Simulation summary

r2SCAN meta-GGA predicts that Co$_{3}$Cr$_{2}$Mn (C2/m, no. 12) has a ⟨d$_{NN}$⟩ (Cr site, 12-fold coordination) of 2.456 Å.